When MoO2Br* dissociation to MoOBr* and O* on Mo/Si-terminated t-MoSi2(110) is calculated with harmonic transition-state theory on r²SCAN+rVV10//rev-vdW-DF2 (remark: the same calculation in rev-vdW-DF2 missed its lab check on barriers; only an estimate, as no saddle converged), the log₁₀ of the forward rate constant k_f (s⁻¹) at 200 °C is 9.5, the log₁₀ of the forward rate constant k_f (s⁻¹) at 300 °C is 10.0, the log₁₀ of the forward rate constant k_f (s⁻¹) at 400 °C is 10.3 and the log₁₀(k_−1/s⁻¹), reverse step, per site with θ = 1 for each reacting adsorbate, T = 300 °C is 6.7.